Crystal; Space group; Case; Functional; Remark; Cleavage energy [J/m^2]
ZrTiSe₄; P2/m; free-standing 2D crystal, 2-layer stack; LDA; -; 0.28
InGa₃Se₄; Cm; free-standing 2D crystal, number of layers: 1; PET-OMat-S+D3(BJ) (machine-learned potential); -; 0.30
paraguanajuatite (bismuth triselenide); -; free-standing 2D crystal, 2-layer stack; LDA; -; 0.27
Ga₂TeSe; R3m; free-standing 2D crystal, number of layers: 1; r²SCAN+D3(BJ); -; 0.26
α-germanium monoselenide; -; free-standing 2D crystal, 4-layer stack; rev-vdW-DF2; doubtful; 0.44
Sn₂SSe₃; Pc; free-standing 2D crystal, 2-layer stack; PET-OMat-S+D3(BJ) (machine-learned potential); -; 0.37
tetragonal stannous oxide; -; free-standing 2D crystal, 2-layer stack; PBE+D3(BJ); -; 0.57
WSSe; Cm; free-standing 2D crystal, number of layers: 1; r²SCAN+D3(BJ); -; 0.45
Janus SnSSe; P3m1; sheet, 1 layer; MACE-MPA-0+D3(BJ) (machine-learned potential); -; 0.36
rhombohedral chromium trichloride; R3̄; free-standing 2D crystal, number of layers: 1; r²SCAN+rVV10; -; 0.21
WMoS4; Pmma; sheet, 1 layer; rev-vdW-DF2; -; 0.37
WSTe; R3m; free-standing 2D crystal, 2-layer stack; PBE+D3(BJ); -; 0.80